Calculated properties

Within mBEEF, indium bismuthide (InBi) (space group P4/nmm, No. 129) (+0.8% (110) biaxial strain) is found to have a strain energy of 0.501 meV/atom and a mean in-plane stress (negative in compression) of 0.342 GPa. Within EAM (force field), Ta7Co6 (space group R-3m, No. 166) (+0.5% (0001) biaxial strain) is found to have a strain energy of 0.619 meV/atom and a mean in-plane stress (negative in compression) of 1.349 GPa. SnSSe (space group P63mc) (+1% biaxial strain in the (0001) plane) was studied in PET-OMat-S+D3(BJ) (machine-learned potential), where its strain energy equals 1.968 meV/atom and its mean in-plane stress (negative in compression) equals 1.308 GPa. Sn3SeTe2 (space group I4/mmm, No. 139) (uniaxial strain ∥ [001]: +0.5%) was studied in MS-B86bl, where its strain energy equals 0.284 meV/atom and its applied uniaxial stress (σ > 0 for tension) equals 0.596 GPa. Within LDA, VNi7 (space group Fm-3m) (+3% biaxial strain in the (001) plane) (remark: doubtful) is found to have a strain energy of 14.14 meV/atom and a mean in-plane stress (negative in compression) of 6.817 GPa. Within Stillinger-Weber (force field), CdHg3S4 (space group P-43m) (-1.5% biaxial strain in the (110) plane) is found to have a strain energy of 4.025 meV/atom and a mean in-plane stress (negative in compression) of -1.729 GPa. aluminum tetraoxycarbide (Al4CO4) (space group Cmc21, No. 36) (uniaxial [001] strain of +1.5%, laterally clamped) was studied in PBEsol, where its strain energy equals 1.615 meV/atom and its applied uniaxial stress (σ > 0 for tension) equals 3.019 GPa. HfZr7 (space group Immm) (+2.4% biaxial strain in the (100) plane) was studied in PET-OMAD-S (machine-learned potential), where its strain energy equals 13.01 meV/atom and its mean in-plane stress (negative in compression) equals 3.781 GPa. Within EAM (force field), TaMo2W3Al2 (space group C2, No. 5) (-1% (001) biaxial strain) is found to have a strain energy of 5.021 meV/atom and a mean in-plane stress (negative in compression) of -4.829 GPa. Within r2SCAN, Ba2BiTaO6 (space group C2/m) (-3% uniaxial strain along [010]) is found to have a strain energy of 7.616 meV/atom and an applied uniaxial stress (σ > 0 for tension) of -4.986 GPa. Within BEEF-vdW, LaOsAl4 (space group Pmma, No. 51) (+2.4% (010) biaxial strain) (remark: doubtful) is found to have a strain energy of 9.728 meV/atom. Within WC, CsCl-type RhIn (space group Pm-3m) (-1.5% biaxial strain in the (001) plane) (remark: doubtful) is found to have a strain energy of -3.805 meV/atom.